Simulation summary

formula & case & functional & remark & reaction energy ΔEr (EFS − EIS) [eV] \\
\hline
a regular O atom near the interface of amorphous Al2O3 on bixbyite In2O3(001) & 1.9 Å into the amorphous Al2O3 from interface 1, total charge +1, reaction: O-H → H on another O, sought towards the channel's middle & DFT-HSE06 & one path at one site in one model; the reactants have a lower arrangement; the products have a lower arrangement; not checked against measurements & -0.28 \\